Ba2Ge2Si (space group C2/m) was studied in r2SCAN meta-GGA, where its ħω_p (intraband, unscreened) equals 2.61 eV, its minimum principal-axis bare plasma energy ħω_p,min equals 1.33 eV, its lowest plasmon excitation energy equals 11.15 eV, its solar absorptance of an opaque sample equals 55 %, its visible transmittance T_vis at a film thickness of 10 nm equals 37 % and its spectral width of the hyperbolic regime equals 0.00 eV.